## Au2BrI in P42cm, sheet, 4 layers
r²SCAN results
hole mass (harmonic mean over directions): 0.421 m_e

## AuCu in Pmma, no. 51, point defect Ga_{Au}, 1 of 16 replaced
HSE06 results
substitution energy: -0.25 eV

## At in Cmce, no. 64, freestanding sheet, 3 monolayers
PET-MAD-S 1.6+D3(BJ) (machine-learned potential) results
cleavage energy: 0.27 J/m²

## Cs₂PdS₂ in Immm, no. 71
LDA results
calculated band gap: 0.90 eV

## TaNb₂VS₁₀ in Pm, no. 6
HSE06+D3 results
mean distance from Nb to its 5 nearest neighbours: 2.375 Å
mean distance from Ta to its 5 nearest neighbours: 2.375 Å

## ordered ZnSi₀.₅Ge₀.₅P₂ in I4̄, no. 82
PBEsol results
calculated widest gap near the Fermi level: 1.037 eV
calculated gap between filled and empty levels: 1.037 eV

## LiNbO3-type ZnTiO₃, point defect Pb_{Zn}, 1 of 8 replaced
HSE06 results
calculated widest gap near the Fermi level: 3.210 eV
calculated gap between filled and empty levels: 3.210 eV
experimental value: undoped ZnTiO3 (R-3): band gap 3.1 eV

## ZrTa₃Al₂C₂ in P3m1, no. 156
r2SCAN+SOC results
remark: doubtful: it includes the strain energy of another functional's geometry
formation energy: -0.66 eV per atom

## Sc₄Pt₃Ag in R3̄m, no. 166
HISS results
density of states within about 0.4 eV of the Fermi level: 0.433 states/eV per atom

## Rh₄Cu(101̄1) surface in R3̄m, no. 166, 9.2 Å slab
HSE06 results
remark: doubtful: it includes the strain energy of another functional's geometry
surface energy: 2.44 J/m²

## rhombohedral V₂O₃
PBEsol results
density of states within about 0.4 eV of the Fermi level: 0.514 states/eV per atom
spin polarisation near the Fermi level: 22.54 %
largest spin moment on one atom: 0.866 μB
experimental value: ordered moment 1.2 μB (for V)

## MnGaAl in P4₂/mmc, no. 131, neutral point defect Mn_{Al}, calculated in a cell of 24 atoms
r²SCAN results
mean outward shift of the defect site's first shell of neighbours: 0.011 Å
largest shift of a host atom: 0.076 Å

## ScZr3Pd12 in P4/mmm
r²SCAN results
lattice constant a: 3.986 Å
lattice constant c: 16.00 Å

## Zn₂SiO₄ in R3̄, no. 148, point defect Sb_{Zn} (site 2 of 2), 1 of 12 replaced
LDA results
remark: doubtful: it includes the strain energy of another functional's geometry
substitution energy: 3.66 eV

## ordered TaWS₁.₅Se₂.₅ in Pm, no. 6, neutral point defect Seᵢ, 24-atom supercell, elemental reference states
r2SCAN+D3(BJ) results
remark: doubtful: the cells may differ in a second way, such as a distortion that only some of them made, so their differences needn't come from the stated change
formation energy: 2.11 eV

## ThSe, (110)-cut slab, thickness t ≈ 10 Å
r²SCAN results
density of states within about 0.2 eV of the Fermi level: 1.128 states/eV per atom

## Zr₃TaSe₈, neutral point defect V_{Se} (site 3 of 4) in a sheet, calculated in a cell of 36 atoms
r²SCAN results
density of states within about 0.4 eV of the Fermi level: 0.290 states/eV per atom

## RhNiCu₂(112̄0) surface in R3̄m, no. 166, 7.7 Å slab
r²SCAN results
density of states within about 0.2 eV of the Fermi level: 0.867 states/eV per atom
spin polarisation near the Fermi level: -48.03 %
largest spin moment on one atom: 0.784 μB

## SnPb₃ in I4̄2d, no. 122
PBEsol results
density of states within about 0.4 eV of the Fermi level: 0.548 states/eV per atom
highest zone-centre vibration of the computed cell: 113.1 cm⁻¹

## La2FeAlO6 in C2/m, Ge substituting for Al, 1 in 4
r²SCAN results
remark: not the ground state
lattice constant a: 9.457 Å
lattice constant b: 5.476 Å
lattice constant c: 5.529 Å
mean distance from the doped site to its 6 nearest neighbours: 1.889 Å
change in volume per atom: 0.859 %

## wurtzite BP, point defect Sn_{B}, 2.78% Sn substitution
GFN1-xTB (tight binding) results
remark: doubtful
calculated widest gap near the Fermi level: 0.722 eV
experimental value: undoped BP (phase not stated): band gap 2.1 eV (approximate value)

## Rb₂TeO₂F₄(110) surface in C2/m, no. 12, 20.7 Å slab
HSE06 results
calculated band gap: 5.21 eV

## AlBNP in P3m1, Zn substituting for B, 1 in 9
r²SCAN results
remark: doubtful: the moment doesn't fit the electron count, so bands are partly filled on this k-mesh
net spin moment of the cell: 0.553 μB
largest spin moment on one atom: 0.044 μB

## MgCN₂(110) surface in I4̄2d, no. 122, 9.5 Å slab
HSE06 results
remark: doubtful: the cells may differ in a second way, such as a distortion that only some of them made, so their differences needn't come from the stated change
electron affinity: 1.93 eV